Simulation summary

formula & space group & system & theory & remark & E$_{form}$ [eV] \\
\hline
Ba$_{2}$Au$_{2}$SnAs & P-6m2 & neutral vacant barium site, 24-atom cell, from the pure elements & SevenNet-l3i5 (machine-learned potential) & - & 3.0 \\
SnGeSi & P-3m1 & neutral Ge vacancy, 24-atom cell, from the pure elements & PET-OMat-S (machine-learned potential) & - & -0.5 \\
half-Heusler HfRhAs & - & neutral rhodium self-interstitial, 24-atom cell, from the pure elements & r2SCAN & - & 2.1 \\
MgYZn$_{4}$ & P6/mmm & neutral magnesium self-interstitial, 36-atom cell, from the pure elements & HSE06 & doubtful: it includes the strain energy of another functional's geometry & 1.3 \\
Ta₂ReS₅Se & Cm & neutral point defect Sᵢ, pure-element reservoirs, 36-atom supercell & optB88-vdW & doubtful: it includes the strain energy of another functional's geometry & 2.4 \\
TaNbO$_{5}$ & C2 & neutral vacant niobium site, 28-atom cell, from the pure elements & PBEsol & - & 12.7 \\
La$_{2}$PTe & R3m & neutral tellurium-on-phosphorus antisite defect, 28-atom cell, from the pure elements & PET-OMAD-S (machine-learned potential) & - & 0.3 \\
Zr$_{2}$Al$_{2}$Si$_{2}$C$_{5}$ & R-3m & neutral silicon-on-zirconium antisite defect, 33-atom cell, from the pure elements & r2SCAN & - & 4.0 \\
Zr4Nb2C3N3 & C2/m & neutral C vacancy (site 2 of 2), 36-atom cell, from the pure elements & r2SCAN & - & 1.9 \\
Pt9Sn2Bi & P4/mmm & neutral Pt vacancy (site 1 of 4), 24-atom cell, from the pure elements & PET-OMat-S (machine-learned potential) & - & 0.3 \\
Pd$_{15}$AgSn$_{4}$ & P4/mmm & neutral vacant tin site (site 1 of 2), 40-atom cell, from the pure elements & PBEsol & - & 3.7 \\
VW$_{4}$CN$_{4}$ & P3m1 & neutral nitrogen-on-carbon antisite defect, 40-atom cell, from the pure elements & SG4 & doubtful: it includes the strain energy of another functional's geometry & 0.1 \\